Calculated properties

When Hf3Rh4Ag (space group R-3m) is calculated with DFT (r2SCAN), the C_abs/V of a small sphere in water (400–700 nm) is 13 μm²/μm³ and the C_abs/V of a small sphere in water (700–1350 nm) is 6.8 μm²/μm³.